DFT results

NaMn2InTe4 [I-42m]
functional: DFT (r2SCAN)
remark: doubtful
hole effective mass (harmonic mean over directions): 1.666 mₑ

Ba2SrZr3O9 [P4mm], cell parameters taken from Ba2SrTi3O9
functional: vdW-DF-cx
hole effective mass (harmonic mean over directions): 1.450 mₑ

Na2SiO3 [Cmc21], (010) plane strained biaxially by -2.4%
functional: GLLB-SC
remark: doubtful
hole effective mass (harmonic mean over directions): 3.540 mₑ

ScGa3O6 [Cm]
functional: DFT (PBEsol)
remark: doubtful
hole effective mass (harmonic mean over directions): 3.056 mₑ